First-principles data

formula, functional, remark, "bond strength (BDE, 0 K) [eV]"
the gas-phase dissociation Fe(CO)3(SMe2) → Fe(CO)3 + Me2S, PBE0-D3(BJ)//ωB97X-D3(BJ), not checked against measurements; a ground state's spin is unsure, 1.28